Computed values

formula & space group & case & functional & remark & result & measured \\
\hline
LiSbO3 & R-3 & (11-20) surface, 5.2 Å film & r2SCAN+D3(BJ) & - & surface formation energy 1.28 J/m^2 & - \\
HfSeS & P3m1 & atomically thin sheet, 4 layers thick & HSE06@PBE & - & calculated smallest direct gap 2.448 eV & - \\
Ge₂PbSiN₄O₂ & P1 & - & DFT (LDA) & doubtful: it includes the strain energy of another functional's geometry & excess enthalpy over a mechanical mixture of Cm GeSiN₂O and Cm GePbN₂O -6.699 meV/atom & - \\
titanium orthosilicate (TiSiO₄) & Cmmm & (010) surface plane, 9.5-Å-thick slab & DFT-PBE & - & surface formation energy 1.09 J/m^2 & - \\
Al₂CTe(112̄0) surface & R3m & 7.3-Å-thick slab & DFT-PBEsol & - & surface formation energy 0.59 J/m^2 & - \\
gamma-stannous fluoride(001) surface & P4₁2₁2 & 10.2-Å-thick slab & DFT-PBEsol & - & surface formation energy 0.19 J/m^2 & - \\
Al₅P₂As₃ & Imm2 & neutral point defect Al_As (site 2 of 2), cell size N_atoms = 30 & PBE0 & doubtful: the moment doesn't fit the electron count, so bands are partly filled on this k-mesh & calculated largest spacing between adjacent energy levels near the Fermi level 0.556 eV; calculated energy of the lowest unoccupied state relative to the highest occupied state 0.000 eV; M_tot per cell 1 μB; highest spin magnetic moment among all atomic sites 0.084 μB & - \\
wurtzite mercury sulfide & - & - & PBEsol+D3(BJ) & doubtful: it includes the strain energy of another functional's geometry & formation energy -0.25 eV atom⁻¹ & HgS (red (cinnabar), P3121): formation enthalpy = -57.7 kJ/mol \\
WMoS2Te2 & - & sheet & revPBE & - & calculated band gap E_g 0.95 eV & - \\
fct CoPt & - & neutral point defect V_Pt, 32-atom supercell, Co-rich conditions & DFT (LDA) & doubtful: it includes the strain energy of another functional's geometry & E_f 2.49 eV & - \\
MgZnO₂ & Cmmm & - & MACE-MPA-0 (machine-learned potential) & - & excess enthalpy over a mechanical mixture of P42/mnm ZnO and P42/mnm MgO -2.062 meV/atom & - \\
Pb5S4Se & R-3m & - & DFT-PBE & without LO-TO splitting & highest-frequency Γ mode without LO–TO splitting 224 cm⁻¹ & - \\